1. Sr2RuSnO6 (P4/mcc): DFT (PBEsol) density of electronic states g(E) within roughly 0.4 eV on either side of the Fermi level 0.336 states/eV per atom, spin polarization ratio near the Fermi energy -51.73 %, largest local spin magnetic moment μ_spin 1.064 Bohr magnetons, energy relative to the ordered I4/m structure -8.947 meV per atom
2. Al2NP (P3m1), +2.25% shear strain between [0001] and [1-100]: DFT (r2SCAN) strain-induced change in total energy 1.349 meV per atom, τ_shear 1.277 GPa
3. Zr6AlSiC4 (P-6m2): PET-OMat-S (machine-learned potential) lowest Γ-point phonon frequency excluding acoustic modes (imaginary reported as negative) 54.93 cm^-1
4. rock salt potassium iodide: DFT (PBE) hole effective mass (harmonic mean over directions) 1.071 m0